Computed values

## Tl3NdSe3 (P21/m)
hybrid DFT (HSE06) results
remark: 4f levels left out
calculated band gap: 1.51 eV